DFT results

Si-terminated fluorite CoSi2(111) / 7 atomic planes of N-terminated rock-salt TaN(111) / Si-terminated fluorite CoSi2(111) junction, stack listed bottom to top, 9:13:9 surface unit cells, maximum strain 0.4%, twist between close-packed rows of successive crystals 14° then 14°, leads aligned; r2SCAN (remark: an idealized interface); net Bader charge per area of the lower CoSi2 7.5 e/nm²; net Bader charge per area of the TaN -14.9 e/nm²; net Bader charge per area of the upper CoSi2 7.4 e/nm²